Computed values

Compound & System & Method & Shortest adsorbate-surface Ir-Ir bond length [Å] & d(C_ads–Ir_surf), shortest [Å] & Longest intra-adsorbate C-C bond length [Å] & Largest Ir-C bond length inside the adsorbate [Å] \\
\hline
Ir(cyclo[CCH2CH2CHCHCH2CH2CH])(MeCp) adsorbed on Ir(111) precovered with 5.0 O per nm² & lateral cell area: 1.61 nm² & rev-vdW-DF2 & 2.57 & 2.04 & 1.55 & 2.23 \\